First-principles data

* Au2Al2SeS3 [P1]: PBEsol bulk modulus 78 GPa
* PtSrGe<sub>2</sub> [R-3m]: PBEsol bulk modulus 75 GPa
* Ni2MnCu [C2/c]: PBEsol (remark: not the ground state) bulk modulus 177 GPa
* BaMgAl2Si [Imm2]: PET-MAD-S 1.6 (machine-learned potential) bulk modulus 53 GPa
* Ba<sub>3</sub>Se<sub>2</sub>Te [P-3m1]: r2SCAN bulk modulus 35 GPa
* V6RhSi [Pm-3]: PET-OMat-S (machine-learned potential) bulk modulus 197 GPa
* Sn<sub>2</sub>ZrCaO<sub>7</sub> [C2]: MACE-MPA-0 (machine-learned potential) bulk modulus 94 GPa
* magnesium hexafluorostannate (MgSnF<sub>6</sub>) [Fm-3m]: PET-MAD-S 1.6+D3(BJ) (machine-learned potential) bulk modulus 82 GPa
* MgHg<sub>2</sub>PbS<sub>4</sub> [I-4]: PBEsol bulk modulus 52 GPa
* LiAgAl2TeSe3 [Cm]: PBEsol bulk modulus 46 GPa
* InCuTi [P6<sub>3</sub>/mmc]: HSE06 bulk modulus 113 GPa
* Pt<sub>3</sub>V<sub>2</sub> [I4/mmm]: r2SCAN bulk modulus 258 GPa
* MgBaPF [P4/nmm]: r2SCAN bulk modulus 52 GPa
* AlInPSb [P2<sub>1</sub>/m]: PET-OMat-S (machine-learned potential) bulk modulus 49 GPa
* KCuC2 [P4/mmm]: HISS+SOC bulk modulus 34 GPa
* Mg<sub>2</sub>CaP<sub>2</sub>O<sub>8</sub> [R-3]: SevenNet-0 (machine-learned potential) bulk modulus 66 GPa
* tetragonal Cs2NaAsBr2Cl4 [I4/mmm]: LDA bulk modulus 27 GPa
* Al<sub>2</sub>AgNiRu [I4mm]: PBEsol bulk modulus 166 GPa
* Ga<sub>3</sub>AlRu<sub>6</sub>W<sub>2</sub> [I4mm]: PBEsol bulk modulus 249 GPa
* In<sub>4</sub>MgCaO<sub>8</sub> [Pm]: PBEsol bulk modulus 78 GPa
* Cd<sub>2</sub>HgSTe<sub>2</sub> [C2]: r2SCAN bulk modulus 38 GPa
* PbHg<sub>3</sub>Se<sub>4</sub> [P-43m]: LDA bulk modulus 51 GPa
* Cs<sub>2</sub>Sb<sub>2</sub>STe<sub>2</sub>Se [P1]: PBEsol bulk modulus 10 GPa
* AgCu2InS4 [I-42m]: PBEsol bulk modulus 80 GPa
* GaIn<sub>3</sub>Se<sub>4</sub> [R3m]: rVV10 bulk modulus 29 GPa
* Al<sub>2</sub>InAs<sub>2</sub>Sb [P3m1]: PBEsol+D3(BJ) bulk modulus 64 GPa
* IrPd2NiGe2 [P-4m2]: PBEsol bulk modulus 193 GPa
* SrSiSO6 [P312]: SevenNet-l3i5+D3(BJ) (machine-learned potential) bulk modulus 136 GPa
* copper indium oxide (CuInO<sub>2</sub>) [C2/m]: PBEsol (remark: doubtful: it relaxed to a cell whose proportions differ from the given one's by over 8%) bulk modulus 134 GPa
* Ga<sub>2</sub>ZnHf [P4/mmm]: MACE-MPA-0 (machine-learned potential) bulk modulus 129 GPa
* Ge3Si7 [I-4m2]: PBEsol bulk modulus 86 GPa
* TiSc<sub>2</sub>SrO<sub>6</sub> [P-3m1]: PBEsol bulk modulus 151 GPa